compound, case, theory, remark, formation energy relative to 0.625 perovskite CaTiO3 + 0.375 perovskite YAlO3 [meV per formula unit]
perovskite-type CaTiO3 in which yttrium replaces 3 of the calcium atoms and aluminum replaces 3 of the titanium atoms in 8 formula units, "1 SQS cell, stress = 0", LDA, not checked against measurements; the perovskite cell's tilts and polarity may come from its cation order, 42.2